Calculated properties

| Crystal | Symmetry | System | Method | Remark | Result |
|---|---|---|---|---|---|
| PbCdSTe | R3m | As substituting for Te, 7.69% As | DFT-r2SCAN | - | unit-cell edge length a 4.223 angstrom; lattice parameter c 20.94 angstrom; average bond length at the dopant site (6 nearest neighbors) 2.893 angstrom; relative change in mean atomic volume -0.780 % |
| MoW₂Ta₂ | Fmm2, no. 42 | - | PET-MAD-S 1.6 (machine-learned potential) | without LO-TO splitting | ω_max(Γ) 197 cm-1 |
| ordered NiGe₀.₅Si₀.₅ | Pmn2₁, no. 31 | - | MACE-MPA-0 (machine-learned potential) | - | GH 63.51 GPa; Hill-averaged Young's modulus 166.6 GPa |
| MnSe | P6₃/mmc, no. 194 | (101̄0) surface plane, 13.1 Å thick film | DFT-PBEsol | not the ground state | average nearest-neighbor distance ⟨dNN⟩ 2.583 angstrom; z_max − z_min of the slab's atomic positions 12.02 angstrom; minimum nearest-neighbour distance 2.578 angstrom |